Simulation summary

We ran hybrid DFT (HSE06) on a Ga-site vacancy with 3 H atoms added, near the interface of Al₂O₃ on (0001) GaN (distance from interface 1 0.8 Å, within GaN, (0001) Ga-face in contact with Al₂O₃) (remark: one site in one model) and found that its net spin moment (charge state +2) is 0.00 μB.
We ran hybrid DFT (HSE06) on substitutional Si on the Hf site near the interface of orthorhombic Hf₀.₅Zr₀.₅O₂(100) on amorphous SiO₂ (6.3 Å into orthorhombic Hf₀.₅Zr₀.₅O₂ from interface 1, site bonded to 7 O) (remark: one site in one model) and found that its net spin moment (charge state -2) is 0.00 μB, its length of the Si atom's shortest bond, to O (charge state -2) is 1.752 Å and its intrinsic atomic orbital (IAO) charge of the Si atom (charge state -2) is 0.78 e.
We ran hybrid DFT (HSE06) on indium substituting for hafnium near the interface of amorphous HfO₂ on amorphous InGaZnO₄ (at a depth of 2.1 Å in amorphous HfO₂ from interface 1, 7-fold coordinated by O) (remark: one site in one model) and found that its net spin moment (charge state 0) is 1 μB, its length of the In atom's shortest bond, to O (charge state 0) is 2.051 Å, its intrinsic atomic orbital (IAO) charge of the In atom (charge state 0) is 1.15 e and its largest Hirshfeld spin of one atom, on O (charge state 0) is 0.58 μB.
We ran HSE06+D3(BJ) on an O vacancy with added H near the interface of amorphous Al2O3 on SnO(001) (1.1 Å into the amorphous Al2O3 from interface 1) (remark: one site in one model) and found that its net spin moment (charge state -1) is 0.00 μB, its length of the H atom's shortest bond, to Al (charge state -1) is 1.722 Å and its intrinsic atomic orbital (IAO) charge of the H atom (charge state -1) is -0.25 e.